First-principles data

We ran ωB97M-V//ωB97X-D3(BJ) on gaseous AlFI (name: fluoroiodoaluminium) and found that its first adiabatic ionization energy is 7.70 eV.